Calculated properties

Compound & System & Functional & Remark & ⁵³Cr quadrupole coupling constant [MHz] & Asymmetry parameter of the electric-field-gradient (EFG) tensor \\
\hline
monoclinic ZrO2 & Cr substitutional on Zr, charge -1, spin 3/2, about C1 symmetry, nucleus: Cr with 6 O at 1.93 to 2.23 Å, part of the defect and with the most spin & HSE06 hybrid DFT & not checked against measurements & 6.37 & 0.35 \\